Computed values

| crystal | case | functional | remark | FS segregation energy with the solute staying at the site exposed by cleavage, substitutional site in bulk Rh as zero (negative = bound) [eV] |
|---|---|---|---|---|
| Ge at the fcc Rh Σ9 (114)[1-10] symmetric tilt GB | one solute per 1.23 nm² of boundary area | r2SCAN | not checked against measurements; the host has moments that may be an artifact; the fracture surfaces are metastable | -1.43 |